DFT results

compound	functional	internal Al-I bond length of the adsorbate [Å]
AlH$_3$I on θ-CuAl$_2$(101), Al/Cu termination	rev-vdW-DF2	2.68